Mo(110), with half a layer of O in threefold hollows (2×1), C atom (in C13H17HfO; bonded to 3 H and O) of reacted Hf(MeCp)2Me(OMe) (split into C13H17HfO (on Mo and O) and CH3 (on Mo)), coverage 0.55 per nm²
functional: RPBE ΔSCF on r²SCAN+rVV10 geometries
remark: not checked against measurements; other products may be lower
core-level C 1s binding-energy shift (relative to C bonded to 3 H and O in gaseous Hf(MeCp)2Me(OMe), after adding the adsorbate-free surface's work function): -0.61 eV

the reaction CH2CHC* → CHCHC* + H* on Al/Cu-terminated θ-CuAl2(101)
functional: rev-vdW-DF2
remark: this method missed its lab check; the surface itself rearranges
activation barrier from the adsorbed reactant: 1.17 eV